DFT results

| Crystal | Space group | System | Theory | Result |
|---|---|---|---|---|
| manganese metagermanate ilmenite | - | - | r2SCAN+U | formation energy from the elements -2.00 eV atom⁻¹ |
| tetragonal Ba4PdP2 | I-42d, No. 122 | temperature: 300 | derived from AMSET without the carriers' screening of phonons (r2SCAN's bands fitted to HSE06's, with spin-orbit coupling), and from the phonons' Boltzmann equation (r2SCAN+rVV10) | ZT_max (n-type, T = 600 K, κph scaled from 300 K) 0.67 |